Calculated properties

B3LYP-D4/C-PCM with 12 explicit outer waters gives TeO₂(C₂H₄NO₂)₂(OH)⁻ (aq) (octahedral, singlet, ligand bound by 2 amine N and 1 carboxyl O; ligand, in any protonation state: glycinate) an average distance from tellurium to the coordinated carboxyl oxygen of 2.129 Å, a mean coordination bond length ⟨Te–N(amine)⟩ of 2.233 Å, an average Te–O(oxo) bond length of 1.869 Å, a ⟨r(Te–OOH)⟩ of 1.956 Å, a number of hydrogen bonds accepted from the solute by outer-shell water molecules of 4 and a number of H-bonds accepted from outer-shell waters of 8.
ωB97M-V/SMD//B3LYP-D4 predicts that the H₃PO₄-promoted aqueous-phase hydrolysis of the Si-N linkage in the Si(NH₂)₃-NHSi(CH₃)₃ cluster representing SiCN (3 added explicit waters, c(etchant) = 1 mol/L, along the associative path) (remark: this method missed its lab check; probably overstates the barrier, as another protonated group would leave first; another of the molecules may react from a side branch more easily; rough, as its top isn't a saddle; ωB97M-V's Si-N barriers are far below those from measured etch rates) has an in vacuo electronic energy contribution to the free energy of activation at 25 °C of 44.8 kJ mol⁻¹, an implicit-solvent correction to the activation free energy at 25 °C of 26.5 kJ mol⁻¹, a vibrational zero-point term in the activation Gibbs energy at T = 25 °C of -23.2 kJ mol⁻¹, a ΔH_therm contribution to ΔG‡(25 °C) of 4.3 kJ mol⁻¹ and an entropy term (-TΔS) of the free energy barrier at 25 °C of -11.9 kJ mol⁻¹.